Computed values

compound, symmetry, functional, result
Ta2S, "P4/nmm, No. 129", r²SCAN+rVV10, density 12.90 g/cm³; cohesive energy 7.28 eV/atom; states at Fermi level 0.612 per eV per atom
Hg4SeS3, Pmn21, r²SCAN+rVV10, density 7.68 g/cm³; energy above competing phases 42 meV/atom; cohesive energy 2.07 eV/atom; states at Fermi level 0.00 per eV per atom
NaY4C3, "P6_3/mmc, No. 194", DFT (r2SCAN), density 3.88 g/cm³; energy above competing phases 98 meV/atom; cohesive energy 5.34 eV/atom; states at Fermi level 0.41 per eV per atom
Li2BaSrSb2, P-3m1, DFT (r2SCAN), density 4.44 g/cm³; energy above competing phases 2 meV/atom; cohesive energy 3.15 eV/atom
Cu24Ge7Se, "Imm2, No. 44", DFT-PBEsol, density 8.89 g/cm³; energy above competing phases 29 meV/atom; states at Fermi level 0.25 per eV per atom
Li2Al2VO5, P-1, DFT (r2SCAN), density 3.92 g/cm³; energy above competing phases 52 meV/atom; cohesive energy 5.70 eV/atom
K2TiS3, "C2/c, No. 15", r²SCAN+rVV10, density 2.37 g/cm³; energy above competing phases -36 meV/atom; cohesive energy 4.27 eV/atom
Ti3Ir2C2, "R-3m, No. 166", DFT (r2SCAN), density 10.69 g/cm³; energy above competing phases 192 meV/atom; cohesive energy 6.95 eV/atom; states at Fermi level 0.36 per eV per atom